Calculations on EuTa$_2$WS$_6$ (space group #38) (temperature: 300) with Boltzmann equation in r²SCAN yield a mode-averaged phonon linewidth normalized by frequency at room temperature with the r2SCAN meta-GGA of 0.4 % and a relative coherence contribution to the lattice thermal conductivity at room temperature (BTE, r2SCAN) of 0.95 %.

With Boltzmann equation in r²SCAN, we obtain for Tb$_4$Ga$_2$O$_9$ (space group #14) (temperature: 300) a mode-averaged phonon linewidth normalized by frequency at room temperature with the r2SCAN meta-GGA of 4.9 % and a proportion of the phonon thermal conductivity due to interband tunnelling at room temperature in r2SCAN of 43 %.